First-principles data

compound	system	theory	remark	shortest Ir-Ir bond distance [Å]	longest Ir–Ir bond [Å]	interatomic distance of the Ir-I bond (substrate to adsorbate) [Å]
(2×2) phase of fcc-site O on Ir(111) at 1/4 ML coverage	surface Ir atom (bonded to 9 Ir, and to I of the adsorbate; 1.2 Å below the adsorbate-free surface's top heavy atom; one of 2 alike) beside reacted SiH2I2 (split into HISi (on Ir and O), OH (with O from the slab, with no bond to the surface) and I (on Ir)), coverage = 0.98/nm2	r2SCAN+rVV10	other products may be lower	2.66	2.82	2.73